Computed values

[r2SCAN meta-GGA] LaNi4Si [Cmmm]: resistivity rise at 300 K = 0.37 % per K, resistivity at 77 K = 3.8 μΩ cm, resistivity of 8nm wire along best of three axes at 300 K = 31 μΩ cm, current weighted mean free path at 300 K = 5.3 nm, Drude lifetime at 300 K = 12 fs, electronic thermal conductivity by Wiedemann Franz at 300 K = 28 W/(m K)